Calculated properties

bixbyite In2O3 in Ia-3, Mg on In's site next to Ti on In's site, charge +1, spin 1/2, on the In site with 6 O at a mean 2.18 Å and the In site with 6 O at a mean 2.19 Å, about C1 symmetry, nucleus: In with 6 O at 2.10 to 2.48 Å, 4.6 Å from the atom with the most spin / PBEsol on HSE06 geometries (remark: a lower, rearranged state exists; the isotropic part lacks core polarization) / isotropic hyperfine coupling constant a_iso for ¹¹⁵In -71.7 MHz / anisotropic ¹¹⁵In hyperfine interaction constant b (A∥ = a + 2b) 3.28 MHz
InP, In antisite on the P site, charge -1, spin 1/2, about Cs symmetry, nucleus: In with 4 In at 2.63 to 2.79 Å, part of the defect and with the most spin / HSE06 (remark: the isotropic part lacks core polarization) / isotropic hyperfine coupling constant a_iso for ¹¹⁵In -135 MHz / anisotropic ¹¹⁵In hyperfine interaction constant b (A∥ = a + 2b) 139 MHz